| Crystal | System | Theory | Remark | Result |
|---|---|---|---|---|
| amorphous HfO2 surface with an OH density of 6.7 nm⁻² | reaction O-H* + ZrCl4 → O-ZrCl3* + HCl at a full inhibitor layer of butanethiol (bound by BuSH + OH* → C4H9S* + H2O; 3.3 per nm²), simulation cell cross-section 1.19 nm² | ωB97M-V//r2SCAN+rVV10 | not checked against measurements; from a constrained structure, not a true saddle; one patch of a glass that a learned potential made | saddle-point energy relative to the isolated reactants -0.84 eV; activation barrier from the adsorbed state 0.91 eV; transition-state energy difference between the inhibited and uninhibited surfaces (inhibited − uninhibited, each at its best site) 0.82 eV |
| amorphous SiO2 surface with an OH density of 4.1 nm⁻² | reaction O-H* + Y(MeCp)3 → O-Y(MeCp)2* + MeCpH (Y(MeCp)3 = tris(methylcyclopentadienyl)yttrium) at a full inhibitor layer of (dimethylamino)trimethylsilane (bound by SiMe3(NMe2) + H* → SiC3H9* + C2H7N; 2.8 per nm²), less one molecule per cell,, simulation cell cross-section 1.45 nm² | HSE06-D3(BJ)//r2SCAN+rVV10 | not checked against measurements; one patch of a glass that a learned potential made; the slab has a lower form | saddle-point energy relative to the isolated reactants 0.05 eV; activation barrier from the adsorbed state 1.08 eV; transition-state energy difference between the inhibited and uninhibited surfaces (inhibited − uninhibited, each at its best site) 0.91 eV; E(adsorbed products) − E(separated reactants) -0.73 eV; energy of the separated products relative to the separated reactants -0.66 eV |
| clean (100) surface of TiN | reaction [C6H5O]* + Ru(tmm)(CO)3 → [C6H5O]Ru(tmm)(CO)2* + CO (Ru(tmm)(CO)3 = tricarbonyl(trimethylenemethane)ruthenium) at a full inhibitor layer of phenol (bound by phenol → C6H5O* + ½ H2; 5.6 per nm²), simulation cell cross-section 1.78 nm² | optB88-vdW//r2SCAN+rVV10 | not checked against measurements; from a constrained structure, not a true saddle; other bonds change too | saddle-point energy relative to the isolated reactants 11.33 eV; activation barrier from the adsorbed state 11.87 eV |
| bare Cu(111) | reaction Ru(dmpd)2 → C14H21Ru* + H* (by C-H scission; Ru(dmpd)2 = bis(2,4-dimethylpentadienyl)ruthenium) at a full inhibitor layer of butanethiol (bound by BuSH → C4H9S* + ½ H2; 6.1 per nm²), 1.48 nm² cell | r2SCAN+rVV10 | not checked against measurements; a surface atom is drawn up, over an unknown barrier; from a constrained structure, not a true saddle | saddle-point energy relative to the isolated reactants 4.90 eV; activation barrier from the adsorbed state 5.31 eV; transition-state energy difference between the inhibited and uninhibited surfaces (inhibited − uninhibited, each at its best site) 4.89 eV |
| native cobalt oxide, modelled as wurtzite CoO(0001) with 5.7 bridging OH/nm² | reaction Ru(tmm)(CO)3 → C7H5O3Ru* + H* (by C-H scission, and then H2O leaves to the gas; Ru(tmm)(CO)3 = tricarbonyl(trimethylenemethane)ruthenium) at a full inhibitor layer of 3-hexyne (bound by hexyne + H* → C6H11*; 2.8 per nm²), less one molecule per cell,, simulation cell cross-section 1.40 nm² | r2SCAN+rVV10 | not checked against measurements; from a constrained structure, not a true saddle; the highest top is that of the by-product's leaving; the true top may be higher | saddle-point energy relative to the isolated reactants 1.27 eV; activation barrier from the adsorbed state 1.97 eV; energy of an earlier top, at which the bonds change (relative to the separated reactants) 0.32 eV |
| amorphous Al2O3 surface with an OH density of 7.2 nm⁻² | reaction O-[C8H11O2Si]* + MoO2Cl2 → O-MoOCl2(O[C8H11O2Si])* at a full inhibitor layer of trimethoxy(phenyl)silane (bound by SiPh(OMe)3 + H* → SiC8H11O2* + CH4O; 1.8 per nm²), simulation cell cross-section 1.11 nm² | ωB97M-V//r2SCAN+rVV10 | not checked against measurements; a higher saddle may lie on the way; an unconfirmed saddle; one patch of a glass that a learned potential made; the slab has a lower form | saddle-point energy relative to the isolated reactants -0.58 eV; activation barrier from the adsorbed state 0.30 eV |
| clean (111) surface of platinum | reaction Ru(EtCp)(NC4H4) → Ru(NC4H4)* + EtCp* (Ru(EtCp)(NC4H4) = (ethylcyclopentadienyl)(pyrrolyl)ruthenium), simulation cell cross-section 1.07 nm² | rev-vdW-DF2//r2SCAN+rVV10 | r2SCAN+rVV10 missed its lab check on barriers; crowded by its periodic images; its electronic state is in doubt | saddle-point energy relative to the isolated reactants -0.95 eV; largest Ea from a path minimum 0.97 eV |
| clean (0001) surface of cobalt | reaction Ru(acac)3 → Ru(acac)2* + acac* (Ru(acac)3 = tris(acetylacetonato)ruthenium), simulation cell cross-section 1.47 nm² | rev-vdW-DF2//r2SCAN+rVV10 | r2SCAN+rVV10 missed its lab check on barriers; from a constrained structure, not a true saddle | saddle-point energy relative to the isolated reactants -1.87 eV |
| amorphous MoO3 with an OH density of 4.1 nm⁻², as a model of native Mo oxide | reaction [C4H10O3P]* + Ru(tmm)(CO)3 → [C4H10O3P]Ru(tmm)(CO)2* + CO (Ru(tmm)(CO)3 = tricarbonyl(trimethylenemethane)ruthenium) at a full inhibitor layer of butylphosphonic acid (bound by BuPO3H2 + OH* → PC4H10O3* + H2O; 3.4 per nm²), less one molecule per cell,, simulation cell cross-section 1.46 nm² | rev-vdW-DF2//r2SCAN+rVV10 | not checked against measurements; a structure isn't fully relaxed; from a constrained structure, not a true saddle; its electronic state is in doubt; may be too low, as electrons probably enter the slab's coarsely sampled conduction band; one patch of a glass that a learned potential made; the reference layer relaxed to a lower form | saddle-point energy relative to the isolated reactants 1.28 eV; activation barrier from the adsorbed state 1.84 eV |
| bare W(110) | reaction Mo(PhEt)2 → C16H19Mo* + H* (by C-H scission; Mo(PhEt)2 = bis(ethylbenzene)molybdenum) at a full inhibitor layer of aniline (bound by aniline → C6H6N* + ½ H2; 2.7 per nm²), 1.48 nm² cell | r2SCAN+rVV10 | not checked against measurements; a structure isn't fully relaxed | saddle-point energy relative to the isolated reactants 0.20 eV; transition-state energy difference between the inhibited and uninhibited surfaces (inhibited − uninhibited, each at its best site) 4.10 eV; E(adsorbed products) − E(separated reactants) -0.86 eV |
| clean (100) surface of TiC | reaction [C4H9S]* + Hf(NMe2)4 → NMe2* + [C4H9S]Hf(NMe2)3 (Hf(NMe2)4 = tetrakis(dimethylamido)hafnium) at a full inhibitor layer of butanethiol (bound by BuSH → C4H9S* + H*; 2.5 per nm²), simulation cell cross-section 1.21 nm² | rev-vdW-DF2//r2SCAN+rVV10 | not checked against measurements; from a constrained structure, not a true saddle; the true top may be higher | saddle-point energy relative to the isolated reactants 0.56 eV; activation barrier from the adsorbed state 1.38 eV |
| disordered RuO2 layer on Ru(0001), with 3.8 OH per nm² (a model of ruthenium's native oxide) | reaction Ru(EtCp)2 → C14H17Ru* + H* (by C-H scission, on the surface's metal atoms; Ru(EtCp)2 = bis(ethylcyclopentadienyl)ruthenium) at a full inhibitor layer of aniline (bound by aniline + OH* → C6H6N* + H2O; 3.8 per nm²), less one molecule per cell,, 1.57 nm² cell | optB88-vdW//r2SCAN+rVV10 | not checked against measurements; its electronic state is in doubt; one patch of a glass that a learned potential made; other bonds change too; the inhibitors move aside, over an unknown barrier | saddle-point energy relative to the isolated reactants -0.35 eV; activation barrier from the adsorbed state 1.20 eV; transition-state energy difference between the inhibited and uninhibited surfaces (inhibited − uninhibited, each at its best site) 0.17 eV; E(adsorbed products) − E(separated reactants) -0.92 eV |